Within ωB97M-V/SMD//B3LYP-D4, water attack facilitated by H₃PO₄(aq) on the SiN_x model cluster Si(NHSiH₃)₂F-NHSiH₃ with rupture of the Si–N bond (3 further explicit waters, etchant at 1 mol/L, associative path) (remark: this method missed its lab check) is found to have a free energy of the hydrogen-transfer transition state TS2 with respect to the isolated reactants at 25 °C of 35.8 kJ mol⁻¹ and a second-intermediate free energy referenced to the free reactants (adduct, 25 °C) of 8.3 kJ mol⁻¹.
the aqueous cleavage of the Si-O bond of Si(OH)-O at a corner of the cube Si8O12, whose other corners bear H (a cluster model of SiO2) by HF with H3O⁺ (3 further explicit waters, etchant at 1 mol/L, its parts already together, associative path) was studied in ωB97M-V/SMD//B3LYP-D4 (remark: this method missed its lab check; in ωB97M-V/SMD it lies below a neighboring minimum, so is no barrier from that side), where its free energy of the second transition state (Si–O bond breaking and hydrogen transfer) with respect to the isolated reactants at 25 °C equals 62.2 kJ mol⁻¹.
Within ωB97M-V/SMD//B3LYP-D4, the H₃PO₄-aided attack of water that breaks the Ge–Ge bond of the Ge cluster model Ge(GeH₃)₂(OH)-GeH₃ in the aqueous phase (3 further explicit waters, etchant at 1 mol/L, direct path with no adduct) (remark: this method missed its lab check; in ωB97M-V/SMD it lies below a neighboring minimum, so is no barrier from that side) is found to have a relative Gibbs energy of TS2 (3 H transfers, 25 °C, separated reactants = 0) of 139.2 kJ mol⁻¹.
Within PBE0-D3(BJ)/SMD//B3LYP-D4, the aqueous reaction of water with the GaP model cluster Ga(OH)₂(H₂O)-PH₂ that breaks the Ga–P bond (1 further explicit water, in pure water, hydrolysis) (remark: this method missed its lab check; in ωB97M-V/SMD it lies below a neighboring minimum, so is no barrier from that side; includes the metal's uptake of water; the metal may hold too few waters) is found to have a G(TS2) − G(separated reactants) for the Ga–P bond-breaking step at 25 °C of 18.4 kJ mol⁻¹.